Calculated properties

According to ωB97M-V//r²SCAN+rVV10, the ligand transfer O* + GeF4 → O-GeF3* + F*, which hands F to a top Si atom (originally bonded to 4 O) on amorphous SiO2 with 1.4 free OH per nm² (1.45 nm² cell) (remark: not checked against measurements; one patch of a glass that a learned potential made; the site is in a strained three-membered ring; the surface is metastable, as it has a lower form) has an energy of adsorption before the reaction step (negative if bound) of -0.62 eV and a reaction energy with the separated reactants as the zero of energy of -2.06 eV.
At the HSE06-D3(BJ)//r²SCAN+rVV10 with a CCSD(T) cluster correction level, the etch step (*N)2(*NH)GeF + HCl(g) → (*N)2GeClF···*NH2 (HCl adding across the Ge-N back bond (to *NH); Ge in place of the reacting Si atom) on β-Si3N4(0001) slab capped with 6.0 NH2/nm² and 6.0 NH/nm² (1.50 nm² cell) (remark: not checked against measurements; a proton is already shared or passed in the adsorbed state) shows an energy change on adsorption of the intact reactant (negative if bound) of -0.94 eV.
At the rev-vdW-DF2//r²SCAN+rVV10 level, the etch step F2(g) → F (on its neighbour Si) + F (on the site's own Si), with the surface's Si-Si and Si-Si (the named bond) parted, and Si-Cl formed (the first reaction of F2 near the Si-Si back bond of (*Si)2SiCl2; once the site has reacted with 1 Cl2) on Si(111) capped by a monolayer of Cl, one on each topmost Si (1.15 nm² cell) (remark: not checked against measurements; an adsorbed atom starts beneath the surface; includes the strain of a crowded layer) shows an energy of adsorption before the reaction step (negative if bound) of -0.11 eV and a reaction energy with the separated reactants as the zero of energy of -7.20 eV.
At the HSE06-D3(BJ)//r²SCAN+rVV10 with a ωB97M-V cluster correction level, the etch step (*Ge)SiI3 + I(g) → *Ge• + SiI4(g) (I• breaking the last Si-Ge back bond, from the Si side) on Ge(111) capped by a monolayer of H, one on each topmost Ge (1.25 nm² cell) (remark: not checked against measurements; without the halogen atom's spin-orbit coupling) shows an energy of adsorption before the reaction step (negative if bound) of -0.27 eV.